| Formula | Space group | Functional | Result |
|---|---|---|---|
| Sr8Mn3N8 | C2/m | DFT-r2SCAN | states at the Fermi level per eV per atom of its element (Sr 4d) 0.077; states at the Fermi level per eV per atom of its element (Mn 3d) 0.63; states at the Fermi level per eV per atom of its element (N 2p) 0.23 |
| C7H5ON | P-1 | r2SCAN+rVV10 | mean Bader basin volume (C) 10.5 Å³; mean Bader basin volume (H) 5.5 Å³; mean Bader basin volume (O) 17.4 Å³; mean Bader basin volume (N) 21.6 Å³ |
| Rb2Na2TeS | P4mm | r2SCAN+rVV10 shifted to the HSE06 gap | refractive index at long wavelengths 1.96; electronic permittivity 3.83; refractive index at 589 nm 2.06; birefringence at long wavelengths 0.032; birefringence at 589 nm 0.037; Abbe number 12 |
| Ti3Pt4Bi2Sb2 | I-42m | DFT-r2SCAN | distance to the next valence band 0.13 eV |